Simulation summary

* the second intermediate in the aqueous cleavage of the Si-N bond of Si(NH2)3-NHSiH3 (a cluster model of silicon nitride) by H2PO4⁻, 3 further explicit waters, etchant at 1 mol/L, associative path; at this point: adduct: B3LYP-D4/C-PCM length of the Si–N bond to the leaving group 1.997 angstrom, Si–O distance to the incoming group 1.667 angstrom, bond angle between the newly attached and departing groups 85 °
* second intermediate in the aqueous cleavage of the Si-N bond of Si(NHSiH3)2(OH)-NHSiH3 (a cluster model of silicon nitride) by water (helped by H2PO4⁻), 3 further explicit waters, etchant at 1 mol/L, associative path; at this point: adduct: B3LYP-D4/C-PCM length of the Si–N bond to the leaving group 2.152 angstrom
* the third intermediate in the aqueous cleavage of the Si-N bond of Si(NH2)(OH)2-NHSiH3 (a cluster model of silicon nitride) by F⁻, 3 further explicit waters, etchant at 1 mol/L, associative path; at this point: adduct: B3LYP-D4/C-PCM length of the Si–N bond to the leaving group 2.155 angstrom, Si–F distance to the incoming group 1.722 angstrom, bond angle between the newly attached and departing groups 172 °
* fourth transition state in the aqueous cleavage of the Si-N bond of Si(NH2)2F-NHSiH3 (a cluster model of silicon nitride) by H3PO4, 1 further explicit water, etchant at 1 mol/L, associative path; at this point: H transfer: B3LYP-D4/C-PCM length of the Si–N bond to the leaving group 1.770 angstrom, absolute value of the imaginary frequency 761 cm⁻¹